DFT results

francium radium chromium fluoride FrRa2Cr2F11 [#139] | r2SCAN+U | nearest-neighbour Cr–F distance: 1.91 Å | nearest-neighbour Ra–F distance: 2.84 Å | nearest-neighbour Fr–F distance: 3.19 Å